At the DFT (r2SCAN) level, Ni65Ta30B5 glass (at.%) (remark: a learned potential made the glass; some cells are partly ordered) shows a KG electrical resistivity at 300 K of 163 μΩ·cm.
At the r2SCAN+rVV10 level, amorphous HfO2–TiO2–Ta2O5 (48.6 mol% HfO2, 35.8 mol% TiO2, 15.6 mol% Ta2O5) (remark: a learned potential made the glass; this method failed its lab check; its conductivities tend to be low) shows an Allen-Feldman thermal conductivity at 300 K of 0.830 W/mK and a thermal diffusivity coefficient at 300 K of 0.331 mm²/s.
According to DFT (r2SCAN), amorphous Fe56Hf18Si16Ta10 (remark: a learned potential made the glass) has a harmonic lattice specific heat CV at 100 K of 0.168 kJ/(kg K), a harmonic lattice specific heat CV at 150 K of 0.218 kJ/(kg K), a harmonic lattice specific heat CV at 200 K of 0.244 kJ/(kg K), a harmonic lattice specific heat CV at 250 K of 0.258 kJ/(kg K), a harmonic lattice specific heat CV at 300 K of 0.267 kJ/(kg K) and a harmonic lattice specific heat CV at 400 K of 0.276 kJ/(kg K).
According to r2SCAN+rVV10, amorphous Sb33S67 (remark: a learned potential made the glass) has a harmonic lattice specific heat CV at 500 K of 0.392 kJ/(kg K) and a harmonic lattice specific heat CV at 600 K of 0.395 kJ/(kg K).